Calculated properties

Compound  Space group  Theory  Nearest-neighbour Se–Se distance [Å]  Bi–Cl nearest-neighbor distance [Å]
Bi2Se4Cl7  P-1, no. 2  r²SCAN+rVV10  2.32  2.54